DFT results

| Formula | Space group | Case | observed | Theory | Remark | Result |
|---|---|---|---|---|---|---|
| C<sub>5</sub>H<sub>8</sub>F<sub>4</sub>N<sub>2</sub>O | C2/c, #15 | +1.5% biaxial strain parallel to (001), zero out-of-plane strain | - | DD-r2SCANH | - | calculated minimum vertical band gap 9.504 eV |
| Bi<sub>2</sub>Te<sub>3</sub> | P-3m1, #164 | under biaxial strain of +1% in the (0001) plane | unstrained Bi2Te3 (R-3m): smallest direct gap = 0.18 eV | PBE0 | - | calculated minimum vertical band gap 1.597 eV |
| ScGa<sub>3</sub>Al<sub>3</sub>N<sub>7</sub> | Cm, #8 | uniaxial [010] strain of -4.5% | - | GGA-PBEsol | - | calculated minimum vertical band gap 2.647 eV |
| CuNCO | Cm, #8 | uniaxial [010] strain of +1.2% | - | r2SCANh | - | calculated minimum vertical band gap 3.772 eV |
| AgH<sub>4</sub>WNO<sub>4</sub> | I-4, #82 | - | - | HSE06+D3 | - | calculated minimum vertical band gap 4.825 eV; 50th-percentile optical transition energy 10.52 eV |
| HfTiS<sub>2</sub>Se<sub>2</sub> | P-3m1, #164 | under biaxial strain of +0.5% in the (0001) plane | - | MN15-L | doubtful: the gap is so narrow that the bands may be crossed or inverted | calculated minimum vertical band gap 0.093 eV |
| Ca<sub>2</sub>Al<sub>2</sub>Te<sub>5</sub> | P-3m1, #164 | - | - | HSE12s | - | calculated minimum vertical band gap 1.073 eV |
| Tl<sub>2</sub>HgSnS<sub>4</sub> | C2, #5 | - | - | M08-HX | - | calculated minimum vertical band gap 4.227 eV |